MACE-MPA-0 (machine-learned potential) gives Nb4CoSi [P4/mcc] an energy of formation of -0.38 eV/atom.